DFT results

* GaSe<sub>2</sub> (space group P-1, no. 2), two-dimensional (2D) nanosheet, N = 2 layers: HISS computed lowest direct bandgap 1.851 eV, hole eff. mass (directional harmonic avg.) 2.337 m_e
* CuSr<sub>2</sub>O<sub>2</sub>Br(11-20) surface (space group R-3m, no. 166), 8.0 Å slab: HSEsol computed lowest direct bandgap 3.056 eV
* Cs<sub>2</sub>TeI<sub>4</sub>(101) surface (space group I4/mmm, no. 139), 19.3 Å slab: DFT-HSE06 computed lowest direct bandgap 2.553 eV
* HgRbF<sub>2</sub>Br(110) surface (space group P2<sub>1</sub>/m, no. 11), 15.6 Å slab: DFT-HSE06 computed lowest direct bandgap 3.870 eV
* NaCsPH(11-20) surface (space group P3m1, no. 156), 10.2 Å slab: DFT-HSE06 computed lowest direct bandgap 1.650 eV
* SnPbSTe(010) surface (space group Cm, no. 8), 6.4 Å slab: DFT-r2SCAN computed lowest direct bandgap 0.787 eV
* ZrSnTe4 (space group Cmc21): GW (G0W0 from r2SCAN) computed lowest direct bandgap 0.692 eV
* Al<sub>2</sub>Ga<sub>3</sub>InAs<sub>6</sub> (space group C2, no. 5): DFT-HSE06 computed lowest direct bandgap 1.586 eV